{"formula": "AuIn4Ni2", "case": "thin (10-11)-oriented layer, approximately 7 Å thick, indexed in the ordered unit cell, with Bi on the outermost In sites", "xc": "WC", "DOS within ~0.2 eV of EF [states/eV per atom]": 0.585}
{"formula": "As2Pd7Sb2Zn", "sg": "#12", "case": "Ga_Zn center, 1 out of 4", "xc": "HSE06", "DOS within ~0.4 eV of EF [states/eV per atom]": 0.322}
{"formula": "LiNbOsSn", "sg": "#216", "case": "(110) surface, 8.9 Å thick layer", "xc": "HISS", "remark": "doubtful: it includes the strain energy of another functional's geometry", "γ_surf [J/m²]": 2.4}
{"formula": "Hf2Se8TaZr", "sg": "#6", "case": "two-dimensional structure, layer number N = 1", "xc": "r2SCAN+D3(BJ)", "average nearest-neighbor distance ⟨dNN⟩ [Å]": 2.635, "vertical height h between the lowest and highest atoms [Å]": 3.206, "lattice parameter a [Å]": 3.687, "b-axis length [Å]": 12.81}
{"formula": "CoPtTiW", "sg": "#47", "case": "v_Pt[0] center, 32-atom supercell", "xc": "r2SCAN", "average outward breathing displacement of the defect's nearest neighbours [Å]": -0.038, "maximum atomic displacement in the host lattice [Å]": 0.104}
{"formula": "C4Hf8N3", "sg": "#12", "case": "O_i[0] center, 30-atom cell, μi = μi(pure element)", "xc": "optB86b-vdW", "remark": "doubtful: it includes the strain energy of another functional's geometry", "formation enthalpy [eV]": -5.4}
{"formula": "AlCo2Zr", "sg": "#221", "xc": "PBEsol", "DOS within ~0.4 eV of EF [states/eV per atom]": 0.732, "spin polarisation of the electronic states near the Fermi level [%]": 9.41, "VRH shear modulus G [GPa]": 58.05, "Hill Young's modulus EH [GPa]": 155.0, "C11 [GPa]": 210.9, "C12 [GPa]": 129.9}
{"formula": "NiY2Zn", "sg": "#225", "case": "(110) surface, 4.8 Å thick layer", "xc": "HSE06", "calculated VBM–CBM gap [eV]": 0.0}
{"formula": "RhClI2", "sg": "C2/m", "xc": "HSE12s", "calculated VBM–CBM gap [eV]": 2.1}
{"formula": "silver antimony sulfide (AgSbS2)", "sg": "#99", "case": "(100) surface, 8.2 Å thick layer", "xc": "r2SCAN", "ionization energy [eV]": 5.0}
{"formula": "Au2In3", "sg": "#194", "xc": "PBEsol", "calculated VBM–CBM gap [eV]": 0.0}
{"formula": "AlGaSe3", "case": "two-dimensional structure", "xc": "LDA", "ionization energy [eV]": 6.3}
{"formula": "CaSbSn2", "sg": "#123", "case": "Sb_Sn[0] center, 32-atom supercell", "xc": "vdW-DF3-opt2", "DOS within ~0.4 eV of EF [states/eV per atom]": 0.516}
{"formula": "CoGe3Hf3Pt2", "sg": "#38", "xc": "r2SCAN", "mean Co–neighbor distance (12 nearest neighbors) [Å]": 2.798}
{"formula": "orthorhombic copper germanium selenide", "case": "Si_Se center (next to 2 Cu and 2 Ge), 1 out of 15", "xc": "r2SCAN", "DOS within ~0.4 eV of EF [states/eV per atom]": 0.262}
{"formula": "bcc molybdenum", "case": "Zr_Mo center, 1 out of 32", "xc": "PBEsol", "remark": "doubtful", "energy of substitution [eV]": -0.3}
{"formula": "Hg4Ni", "sg": "#229", "case": "v_Ni[0] center, 25-atom supercell", "xc": "r2SCAN", "average outward breathing displacement of the defect's nearest neighbours [Å]": -0.053, "maximum atomic displacement in the host lattice [Å]": 0.067}
{"formula": "Hf4RhZr", "sg": "#123", "xc": "PBEsol+DMFT", "largest paramagnetic-state d-shell local moment at long times [μ_B]": 0.058, "max. instantaneous d moment [μ_B]": 1.224}
{"formula": "B2Fe2N3Y3", "sg": "#139", "case": "(100) surface, 3.4 Å thick layer", "xc": "vdW-DF2", "DOS within ~0.2 eV of EF [states/eV per atom]": 0.649, "maximum local spin moment [μ_B]": 1.885}
{"formula": "CsErS2", "sg": "#166", "case": "(11-20) surface, 4.0 Å thick layer", "xc": "MACE-MPA-0 (machine-learned potential)", "γ_surf [J/m²]": 0.3}
{"formula": "AsGa8NP4Sb2", "sg": "#8", "xc": "vdW-DF2", "remark": "doubtful: it includes the strain energy of another functional's geometry", "enthalpy of mixing ΔH_mix from the P3m1 end members Ga4P2AsSb and Ga4P2NSb [meV per atom]": -2.887}
{"formula": "ordered InP0.2As0.4Sb0.4", "sg": "#119", "case": "(100) surface, 8.8 Å thick layer", "xc": "PBEsol", "γ_surf [J/m²]": 0.5}
{"formula": "CdMg3S6Zn2", "sg": "#160", "case": "v_Mg[0] center (site 2 of 3), 48-atom supercell", "xc": "HSE06", "calculated largest Eg near the Fermi energy [eV]": 2.248, "calculated HOMO-LUMO energy gap ΔEHL [eV]": 0.454, "net spin magnetic moment per cell [μ_B]": 2, "maximum local spin moment [μ_B]": 0.368}
{"formula": "CsRbY2Se4", "sg": "P-6m2", "case": "(11-20) surface, 8.4 Å film", "xc": "r2SCAN", "γ_surf [J/m²]": 0.5}
{"formula": "HfNSnZn", "sg": "#63", "xc": "PBEsol", "S-wave velocity of the polycrystalline material [km s⁻¹]": 1.684, "Debye temperature derived from elastic moduli [K]": 214.5}
{"formula": "Cd2HgSe2Te", "sg": "Cm", "xc": "PET-OMat-S (machine-learned potential)", "remark": "without LO-TO splitting", "maximum zone-center phonon frequency (no LO-TO splitting) [1/cm]": 171}
{"formula": "La2NaO6Ru", "sg": "#14", "case": "Re_Ru center, 1 out of 4", "xc": "PBEsol", "remark": "not the ground state", "net spin magnetic moment per cell [μ_B]": 7, "maximum local spin moment [μ_B]": 1.393}
{"formula": "NiSi3Sr", "sg": "#107", "xc": "HSE06", "DOS within ~0.4 eV of EF [states/eV per atom]": 0.275}
{"formula": "HfNiY", "sg": "#129", "xc": "PBEsol", "remark": "without LO-TO splitting", "maximum zone-center phonon frequency (no LO-TO splitting) [1/cm]": 204}
{"formula": "Ga2RuSc4Zn", "sg": "#166", "case": "Au_Ru center, 1 out of 4", "xc": "HSE12s", "DOS within ~0.4 eV of EF [states/eV per atom]": 0.361}
{"formula": "Al2CoFe4", "sg": "#166", "xc": "PBEsol", "C13 [GPa]": 78.81, "C33 [GPa]": 379.7, "C44 [GPa]": 84.11, "maximum local spin moment [μ_B]": 2.085, "polycrystalline Poisson's ratio ν (Hill average)": 0.274, "longitudinal wave velocity of the polycrystalline aggregate [km s⁻¹]": 6.564}
{"formula": "Al3RhS6", "sg": "#148", "case": "(11-20) surface, 9.0 Å thick layer", "xc": "rev-vdW-DF2", "ionization energy [eV]": 6.2}